First-principles data

DFT-r2SCAN predicts that an O atom (bonded to 1 Ga and 2 Zn; 3.91 Å from the defect) at interstitial H (charge +1; as a hydroxyl; nearest metals In at 2.5 Å, In at 2.6 Å, Zn at 2.7 Å, In at 2.8 Å and Zn at 2.8 Å) in a-InGaZnO (In:Ga:Zn = 1:1:2) (remark: such values missed their lab check; a learned potential made the glass) has a ¹⁷O quadrupolar coupling constant C_Q of 4.66 MHz and an electric field gradient asymmetry parameter of 0.80.

LAK + Boltzmann transport with a constant mean free path predicts that SrPt2Cd4 (P42/mnm) (r2SCAN structure) (remark: the same calculation in r2SCAN missed its lab check) has an apparent charge-carrier density from the modulus of the mean Hall constant at 295 K of 14.9 ×10²² cm⁻³ and a μ<sub>Hall</sub>/ℓ (T = 295 K, MFP ℓ in nm) of 0.276 cm²/Vs.

r2SCAN+rVV10 predicts that the etch step Cl2(g) → Cl (on its neighbour Si) + Cl (on the site's own Si), with the surface's Si-Si (the named bond) parted (the first reaction of Cl2 near the Si-Si dimer bond of (*Si)2(*SiH)SiH) on Si(100)-(2×1) surface with every surface dimer terminated by one H per atom (periodic surface cell, 1.18 nm² in area) has a difference in zero-point energy between the transition state and the adsorbed state (TS minus adsorbed) of -0.01 eV, a ZPE(TS) − ZPE(separated reactants) of 0.00 eV, a ZPE correction to the adsorption energy before reaction of 0.01 eV and a zero-point vibrational energy correction to the reaction energy, separated reactants to product of 0.06 eV.

PBE0-D3(BJ)/SMD//B3LYP-D4 with 12 explicit outer waters gives the aqueous equilibrium [Fe(H2O)6]³⁺ + H2P2O7²⁻ ⇌ [Fe(H2P2O7)(H2O)4]⁺ + 2 H2O (ligand, in any protonation state: pyrophosphate) (remark: the same calculation in ωB97M-V/SMD missed its lab check; the method's mean absolute error on like measurements is 2.2 log units) a binding constant expressed as log10 K at 25 °C of 7.8.

PBEsol + Boltzmann transport with a constant mean free path predicts that orthorhombic Al<sub>4</sub>Pt<sub>4</sub>Ba<sub>3</sub> (Cmcm) (at the r2SCAN equilibrium geometry, lattice constants ordered b < a < c) (remark: the same calculation in r2SCAN missed its lab check) has an apparent charge-carrier density from the modulus of the mean Hall constant at 295 K of 1.85 ×10²² cm⁻³ and a μ<sub>Hall</sub>/ℓ (T = 295 K, MFP ℓ in nm) of 1.22 cm²/Vs.

B2GP-PLYP-D3(BJ)//ωB97X-D3(BJ) predicts that electron-impact dissociative attachment of ReOBr gas forming ReBr and O⁻ (remark: not checked against measurements; includes a large, rough spin-orbit shift; a ground state's spin is unsure) has a 0 K thermochemical threshold energy of 5.69 eV.

r2SCAN on r2SCAN+rVV10 geometries predicts that an N atom (bonded to 2 C and Al) of intact adsorbed Al(NMe2)3 on amorphous SiO2 with 4.1 OH per nm² (coverage 0.69 per nm²) (remark: one small patch, and a learned potential made the glass; the surface is metastable, as it has a lower form; at best metastable, as a reacted form is lower) has a ground-state Bader charge of N of -1.54 e, a N Bader charge (core-hole state, incl. hole charge) of -1.30 e and an adsorbate Bader electron gain in the core-hole state (overstates charge transfer) of 0.09.

DFT-r2SCAN gives an In atom (bonded to 5 O; 3.35 Å from the defect) at an O vacancy holding one H (charge -1; as H on metal; the missing O was bonded to 1 In and 3 Ga; nearest metals Ga at 1.5 Å, Ga at 2.1 Å, Ga at 2.1 Å, In at 2.3 Å and In at 3.5 Å) in amorphous ternary oxide containing indium and gallium in a mole ratio of 1 to 5 (remark: such values missed their lab check, which had only other elements; a learned potential made the glass; metals trap two of the electrons, and in HSE06 such forms are almost never as stable as charge +1) a ¹¹⁵In NQCC (C_Q) of 267 MHz and an electric field gradient asymmetry parameter of 0.43.

harmonic transition-state theory on optB88-vdW//rev-vdW-DF2 gives the reaction MoO2Br2* + Si* → MoO2Br* + SiBr* on Mo(110) (remark: the same calculation in rev-vdW-DF2 missed its lab check on barriers; a lower path, on which other bonds change too, may exist) a 200 °C forward rate constant per site at unit coverages, log10(k/s⁻¹) of 0.1, a 300 °C forward rate constant per site at unit coverages, log10(k/s⁻¹) of 2.3, a 400 °C forward rate constant per site at unit coverages, log10(k/s⁻¹) of 3.8 and a log10 of the reverse rate coefficient in s⁻¹ per surface site at 300 °C, for unit coverages of the reacting species of 8.6.

r2SCAN+rVV10//rev-vdW-DF2 gives the orthorhombic ZrSi<sub>2</sub>(111) surface (Cmcm) (outer planes as cut: Si/Zr/Zr/Si at depths of 0.0/0.1/0.9/1.0 Å, axes: 3.7 × 14.8 × 3.7 Å) (remark: not checked against measurements) a specific surface energy (at mid-range chemical potentials) of 1.95 J/m^2.

PBEsol + Boltzmann transport with a constant mean free path gives cubic Laves phase BiAu<sub>2</sub> (relaxed using the r2SCAN functional) (remark: not checked against measurements) a transverse orbital magnetoresistance ratio averaged over three axes for field times mean free path of 100 T nm of 2.2 %, a transverse orbital magnetoresistance ratio averaged over three axes for field times mean free path of 1000 T nm of 64 %, a three-axis-averaged longitudinal orbital magnetoresistance at Bλ = 100 T·nm of 0.90 % and a three-axis-averaged longitudinal orbital magnetoresistance at Bλ = 1000 T·nm of 7.2 %.

r2SCAN+rVV10 predicts that La,Y-codoped polar orthorhombic (Pca2_1) HfO<sub>2</sub> with La on 6.25% and Y on 6.25% of the cation sites and compensating vacancies on 3.12% of the O sites (zero pressure, one Hf<sub>28</sub>La<sub>2</sub>Y<sub>2</sub>O<sub>62</sub> SQS) has a mean Born dynamical charge of La of 4.28 e, a mean Born dynamical charge of Hf of 5.14 e, a mean Born dynamical charge of Y of 3.96 e and a mean Born dynamical charge of O of -2.59 e.

DFT-PBEsol gives interstitial H in a stack of monoclinic HfO2(010) between Mo(110) electrodes with 5.6 more O per nm² (3.3 Å inside the electrode from interface 1, 9.4×10¹³ per cm²) (remark: one site in one model; not checked against measurements) a defect formation energy at the electrode Fermi level, referenced to H<sub>2</sub> molecules of 0.23 eV.

B3LYP-D4/C-PCM gives the first transition state in the aqueous cleavage of the Si-Si bond of Si(SiH3)(SnH3)(OH)-SiH3 (a cluster model of SiGeSn) by HF (3 further explicit waters, etchant at 1 mol/L, associative path; at this point: Si-F forms and 2 H transfers) an interatomic distance r(Si-Si) for the bond to the departing group of 2.343 Å, an absolute value of the imaginary frequency of 153 cm⁻¹, a forming Si–F bond distance of 2.082 Å and an entering group–reaction centre–leaving group angle of 89 °.

LAK with a full core hole on r2SCAN geometries gives the O atom (of those within 4 Å) whose 1s level changes most at an O vacancy (charge +2) in a-InGaZnO (In:Ga:Zn = 1:3:2) (remark: such values missed their lab check; a learned potential made the glass; some sites include a lasting rearrangement of the glass) a 1σ scatter of the O K-edge XAS center-of-gravity shift over 16 sites of 0.28 eV, an O K-edge absorption centroid shift relative to the same atom without the defect, averaged over the 5 sites coordinated by 2 Ga and 1 Zn of -0.10 eV, a shift of the centroid of the O K-edge absorption (relative to the same atom without the defect, mean over the 3 sites where it's bonded to 3 Ga) of -0.03 eV and a shift of the centroid of the O K-edge absorption (relative to the same atom without the defect, mean over the 3 sites where it's bonded to 1 In, 2 Ga and 1 Zn) of -0.16 eV.

ωB97M-V/SMD//B3LYP-D4 predicts that the second transition state in the aqueous cleavage of the Ge-Ge bond of GeH2(GeH3)-GeH3 (a cluster model of germanium) by water (3 further explicit waters, in pure water, direct path with no adduct; at this point: H transfer) has an IAO net charge q(Ge) of the central atom of 0.66 e and a leaving Ge atom charge (IAO) of -0.19 e.